Calculated properties

compound; space group; system; theory; remark; result
hcp Al; P63/mmc; -; BEEF-vdW; -; DOS near EF (about ±0.4 eV) 0.412 states/eV per atom
rhombohedral tantalum niobium tungsten carbide (TaNbW₂C₃); R3m; C-site Si (site 3 of 3), 1 in 12; DFT-r2SCAN; -; DOS near EF (about ±0.4 eV) 0.422 states/eV per atom
triclinic Al₃As₂Sb; P1; Al-site Sn (site 4 of 6), 1 in 12; SCAN+rVV10; doubtful: it includes the strain energy of another functional's geometry; substitution energy E_sub 1.55 eV
monoclinic calcium aluminum oxide (CaAl₂O₄); P2₁/m; Ca-site K, 1 in 4; DFT-r2SCAN; doubtful: the moment doesn't fit the electron count, so bands are partly filled on this k-mesh; "total spin moment per cell 0.875 μB; highest spin magnetic moment among all atomic sites 0.101 μB"